Calculated properties

YTa2Rh3 (P4/mmm) by r2SCAN+SOC -> energy of formation -0.5 eV/atom
Cd4ZnS4Se (R3m) by PBEsol -> energy of formation -0.7 eV/atom
Hf2ZnC (P6_3/mmc) by PET-OMat-S (machine-learned potential) -> bulk modulus 121 GPa
CF5NS2 (P-1), under an applied pressure of 1 GPa by PBE0 -> calculated smallest direct gap 5.276 eV